DFT results

- reaction Ru(C2H5)Cp(CO)2* + O* → Ru(CH3CH)Cp(CO)2* + OH* on Ru(0001) precovered with 7.5 O per nm², 1.59 nm² cell: harmonic transition-state theory on rev-vdW-DF2 (remark: this method missed its lab check on clean surfaces' barriers; an adsorbed state may be short-lived; may be too fast, as any rise to the separated fragments isn't counted) log10(kf/s⁻¹) at 200 °C, per site at unit coverages -2.4, log10(kf/s⁻¹) at 300 °C, per site at unit coverages 0.2, log10(kf/s⁻¹) at 400 °C, per site at unit coverages 2.0